tetragonal In2GaP3 in I-4m2 by r2SCAN+rVV10 -> shear modulus 39 GPa, Young's modulus 101 GPa
tetragonal CrNi6Sn in P4/mmm by r2SCAN -> shear modulus 87 GPa, Young's modulus 226 GPa
clinopyroxene CaZnGe2O6 by r2SCAN -> shear modulus 50 GPa, Young's modulus 130 GPa
tetragonal ErTiSb in I4/mmm by r2SCAN -> shear modulus 49 GPa, Young's modulus 123 GPa
hexagonal InAlO3 in P63/mmc by r2SCAN -> shear modulus 99 GPa, Young's modulus 256 GPa
triclinic Lu2V2O7 in P-1 by r2SCAN+U -> shear modulus 44 GPa, Young's modulus 118 GPa
Sr7MgMn4Sb4O24 in P1 by r2SCAN -> shear modulus 76 GPa, Young's modulus 193 GPa
Ba2Rh2In in C2/c by r2SCAN+rVV10 -> shear modulus 20 GPa, Young's modulus 54 GPa